Formula	Space group	Case	Theory	Remark	Stable dopant charge state q (the only one) [e]
cubic Al₄Sb₃As	P4̄3m, cubic	bismuth atom occupying an arsenic lattice site, atomically ordered alloy	HSE06 hybrid DFT	-	0.00
stibnite diantimony trisulfide	-	lithium interstitial defect	DD-RSH-CAM	the carriers may be the host's own; a lower state may be missing; a further charge may be stable; this method missed its lab check	1
rhombohedral dibismuth tritelluride	R3̄m, rhombohedral	scandium atom occupying a bismuth lattice site	DD-RSH-CAM	this method missed its lab check	0.00
luzonite Ga₃AlAs₄	-	argon interstitial defect, atomically ordered alloy	DD-RSH-CAM	a lower state may be missing; this method missed its lab check	0.00
monoclinic diarsenic triselenide	P2₁/c, monoclinic	tellurium atom occupying a selenium lattice site, occupying 4e with 2 As neighbours at an average 2.45 Å	HSE06 hybrid DFT	a further charge may be stable	0.00
cadmoselite (cadmium(II) selenide)	-	calcium atom occupying a cadmium lattice site	DD-RSH-CAM	-	0.00
Mg3CdTe4	P-43m	Zn on Cd's site, an ordered alloy	r2SCAN+rVV10 with HSE06 band edges	-	0.00
Aurivillius-phase SrBi2Ta2O9	Cmc21	Cd on Sr's site	DD-RSH-CAM	a further charge may be stable	0.00
cubic Ga₇AlAs₈	F4̄3m, cubic	lanthanum atom occupying a gallium lattice site, ordered alloy, Wyckoff position 4a, coordinated by 4 As at an average distance of 2.46 Å	r2SCAN with HSE06 band edges	-	0.00
cubic MgZn₃Se₄	P4̄3m, cubic	beryllium atom occupying a zinc lattice site, atomically ordered alloy	r2SCAN with HSE06 band edges	-	0.00
zinc-blende ZnS	-	oxygen atom occupying a sulfur lattice site	r2SCAN with HSE06 band edges	-	0.00
cubic Al₈SbAs₇	F4̄3m, cubic	boron atom occupying an aluminum lattice site, site 16e of an ordered alloy, neighbours 3×As and 1×Sb, ⟨d⟩ = 2.49 Å	HSE06 hybrid DFT	-	0.00
rhombohedral dibismuth triselenide	R3̄m, rhombohedral	gadolinium atom occupying a bismuth lattice site	HSE06 hybrid DFT	this method missed its lab check	0.00
wurtzite cadmium monosulfide	-	tellurium atom occupying a sulfur lattice site	r2SCAN+rVV10 with HSE06 band edges	-	0.00
zinc-blende boron nitride	-	potassium interstitial defect	r2SCAN with HSE06 band edges	a lower state may be missing; the carriers may be the host's own; a further charge may be stable	1